Computed values

* RuH(PF2)2(PF3)* dissociation into RuH(PF2)(PF3)* and PF2* on Ru(0001): harmonic transition-state theory on optB88-vdW//rev-vdW-DF2 (remark: the same calculation in rev-vdW-DF2 missed its lab check on barriers; an earlier saddle may be higher) log10 k_f(200 °C) in s⁻¹ 6.8, log10 k_f(300 °C) in s⁻¹ 7.7, log10 k_f(400 °C) in s⁻¹ 8.4, log10 of the reverse reaction rate per site in s⁻¹ at unit coverages and 300 °C 9.6
* the reaction Mo(CH2CHCH2)Cp(CO)2* + O* → MoCp(CO)2* + CH2CH(CH2)O* on Mo(321): harmonic transition-state theory on RPBE//rev-vdW-DF2 (remark: the barrier may be far too high, as the path may not begin at the reactant's lowest pose; only an estimate, as no saddle converged) log10 of the site-normalized forward rate constant in s⁻¹ at unit coverages, 200 °C -15.2, log10 of the site-normalized forward rate constant in s⁻¹ at unit coverages, 300 °C -10.2, log10 of the site-normalized forward rate constant in s⁻¹ at unit coverages, 400 °C -6.6, log10 of the reverse reaction rate per site in s⁻¹ at unit coverages and 300 °C -9.1